DFT results

near-interface As vacancy in Al₂O₃/In₀.₅Ga₀.₅As(110) (7.1 Å into the In0.5Ga0.5As from interface 1, the upper (110) face of In0.5Ga0.5As against Al2O3, at a site bonded to 2 Ga + 2 In) was studied in hybrid DFT (HSE06) (remark: one site in one model; one charge is only metastable; this method missed its lab check), where its +1/0 CTL relative to the In₀.₅Ga₀.₅As VBM equals 0.74 eV, its energy from the +1/0 defect transition level up to the In₀.₅Ga₀.₅As CBM equals -0.22 eV, its (+1/0) charge transition level above the VBM of amorphous Al₂O₃ equals 4.77 eV, its trap level (+1/0) below E_C of a-Al₂O₃ equals 0.66 eV, its +1/-1 CTL relative to the In₀.₅Ga₀.₅As VBM equals 0.59 eV and its energy from the +1/-1 defect transition level up to the In₀.₅Ga₀.₅As CBM equals -0.07 eV.